Calculated properties

compound & space group & system & method & remark & result \\
\hline
MoS2 & - & recoiling Mo atom, 2H polytype, bonded to 6 S, 150-atom cell at 0 K, at r2SCAN+rVV10's lattice, kicked along [-0.32 1 -0.68 -0.47], 16° from pointing at a bonded neighbour, on a line that passes 0.7 Å from the S atom 2.3 Å ahead & r2SCAN molecular dynamics & - & greatest kinetic energy of any other atom (after a recoil of 24.8 eV) 10.5 eV \\
tungsten(IV) sulfide & - & PKA on the W sublattice, 2H polytype, bonded to 6 S, 150-atom cell at 0 K, at r2SCAN+rVV10's lattice, kicked along [-1 0.73 0.27 -0.02], 55° from pointing at a bonded neighbour, on a line that passes 0.8 Å from the W atom 3.1 Å ahead & r2SCAN molecular dynamics & - & greatest kinetic energy of any other atom (after a recoil of 35.7 eV) 13.6 eV; greatest kinetic energy of any other atom (after a recoil of 42.8 eV) 17.0 eV; greatest kinetic energy of any other atom (after a recoil of 46.9 eV) 18.7 eV; greatest kinetic energy of any other atom (after a recoil of 51.4 eV) 20.6 eV \\
indium monophosphide & F-43m & PKA on the P sublattice, bonded to 4 In, 144-atom cell at 0 K, kicked about 3° off [-1-1-1], 3° from pointing at a bonded neighbour, on a line that passes 0.1 Å from the In atom 2.5 Å ahead & r2SCAN molecular dynamics & may be off, as a trajectory didn't conserve energy well & greatest kinetic energy of any other atom (after a recoil of 17.2 eV) 8.6 eV \\
disilicon dinitride oxide & - & PKA on the N sublattice, sinoite structure, axes c < b < a, bonded to 3 Si, 200-atom cell at 0 K, kicked along [0.24 -0.08 -1], 35° from pointing at a bonded neighbour, on a line that passes 1.0 Å from the Si atom 1.4 Å ahead & r2SCAN molecular dynamics & - & greatest kinetic energy of any other atom (after a recoil of 11.9 eV) 2.2 eV; greatest kinetic energy of any other atom (after a recoil of 14.3 eV) 2.5 eV; greatest kinetic energy of any other atom (after a recoil of 17.2 eV) 3.0 eV; greatest kinetic energy of any other atom (after a recoil of 18.8 eV) 3.2 eV; greatest kinetic energy of any other atom (after a recoil of 20.6 eV) 3.4 eV; greatest kinetic energy of any other atom (after a recoil of 22.6 eV) 3.7 eV \\
aluminium antimonide & F-43m & PKA on the Sb sublattice, bonded to 4 Al, 144-atom cell at 0 K, kicked along [-0.2 -1 -0.57], 29° from pointing at a bonded neighbour, on a line that passes 1.3 Å from the Al atom 2.3 Å ahead & r2SCAN molecular dynamics & - & greatest kinetic energy of any other atom (after a recoil of 6.91 eV) 1.6 eV; greatest kinetic energy of any other atom (after a recoil of 8.29 eV) 2.0 eV; greatest kinetic energy of any other atom (after a recoil of 9.95 eV) 2.4 eV; greatest kinetic energy of any other atom (after a recoil of 11.9 eV) 2.9 eV; greatest kinetic energy of any other atom (after a recoil of 14.3 eV) 3.4 eV; greatest kinetic energy of any other atom (after a recoil of 15.7 eV) 3.8 eV \\
GaN & P63mc & recoiling Ga atom, wurtzite structure, bonded to 4 N, 192-atom cell at 0 K, kicked about 3° off [0001], 3° from pointing at a bonded neighbour, on a line that passes 0.1 Å from the N atom 1.9 Å ahead & r2SCAN molecular dynamics & - & greatest kinetic energy of any other atom (after a recoil of 11.9 eV) 4.0 eV; greatest kinetic energy of any other atom (after a recoil of 14.3 eV) 4.9 eV; greatest kinetic energy of any other atom (after a recoil of 17.2 eV) 6.2 eV; greatest kinetic energy of any other atom (after a recoil of 20.6 eV) 7.7 eV; greatest kinetic energy of any other atom (after a recoil of 24.8 eV) 9.6 eV; greatest kinetic energy of any other atom (after a recoil of 29.7 eV) 11.9 eV \\
gallium(III) antimonide & F-43m & PKA on the Sb sublattice, bonded to 4 Ga, 144-atom cell at 0 K, kicked about 3° off [110], 33° from pointing at a bonded neighbour, on a line that passes 0.2 Å from the Sb atom 4.3 Å ahead & r2SCAN molecular dynamics & - & greatest kinetic energy of any other atom (after a recoil of 6.91 eV) 2.2 eV; greatest kinetic energy of any other atom (after a recoil of 8.29 eV) 2.4 eV; greatest kinetic energy of any other atom (after a recoil of 9.95 eV) 2.9 eV; greatest kinetic energy of any other atom (after a recoil of 11.9 eV) 3.3 eV; greatest kinetic energy of any other atom (after a recoil of 14.3 eV) 3.9 eV; greatest kinetic energy of any other atom (after a recoil of 15.7 eV) 4.2 eV \\
boron nitride & F-43m & PKA on the B sublattice, bonded to 4 N, 184-atom cell at 0 K, kicked along [0.27 -0.77 1], 48° from pointing at a bonded neighbour, on a line that passes 0.6 Å from the B atom 2.5 Å ahead & r2SCAN molecular dynamics & - & greatest kinetic energy of any other atom (after a recoil of 29.7 eV) 3.2 eV; greatest kinetic energy of any other atom (after a recoil of 32.6 eV) 3.9 eV; greatest kinetic energy of any other atom (after a recoil of 35.7 eV) 4.5 eV; greatest kinetic energy of any other atom (after a recoil of 42.8 eV) 6.1 eV; greatest kinetic energy of any other atom (after a recoil of 51.4 eV) 8.1 eV; greatest kinetic energy of any other atom (after a recoil of 61.6 eV) 10.3 eV \\
carborundum & P63mc & PKA on the C sublattice, 4H polytype, on one of the polytype's inequivalent sites, bonded to 4 Si, 192-atom cell at 0 K, kicked about 3° off [10-10], 59° from pointing at a bonded neighbour, on a line that passes 0.7 Å from the Si atom 3.5 Å ahead & r2SCAN molecular dynamics & - & greatest kinetic energy of any other atom (after a recoil of 32.6 eV) 7.7 eV; greatest kinetic energy of any other atom (after a recoil of 35.7 eV) 9.0 eV \\